DFT results

Within SevenNet-l3i5+D3(BJ) (machine-learned potential), a neutral F vacancy (site 1 of 3) in Mg3ZnF8 in Immm (36-atom cell, from the pure elements) is found to have a defect formation energy of 6.70 eV.